{"compound": "RuTi2Li", "space_group": "Fm-3m", "method": "DFT-r2SCAN", "net magnetic moment [μB/atom]": 0.0}
{"compound": "WAs2", "space_group": "C2/m", "method": "DFT-r2SCAN", "net magnetic moment [μB/atom]": 0.0}
{"compound": "Mg2Tm5S8", "space_group": "Immm", "method": "DFT-r2SCAN", "remark": "4f moments left out", "net magnetic moment [μB/atom]": 0.0}
{"compound": "TaBiCa2O6", "space_group": "P21", "method": "DFT-r2SCAN", "net magnetic moment [μB/atom]": 0.0}
{"compound": "Mn4Fe3Co8Al", "space_group": "Pm-3m", "method": "DFT-r2SCAN", "net magnetic moment [μB/atom]": 2.0}
{"compound": "keatite (SiO2)", "space_group": "P43212", "method": "DFT-r2SCAN", "net magnetic moment [μB/atom]": 0.0}
{"compound": "Ti3O4F4", "space_group": "C222", "method": "r2SCAN+U", "net magnetic moment [μB/atom]": 0.0}
{"compound": "YSb3Se6", "space_group": "Pmn21", "method": "DFT-r2SCAN", "net magnetic moment [μB/atom]": 0.0}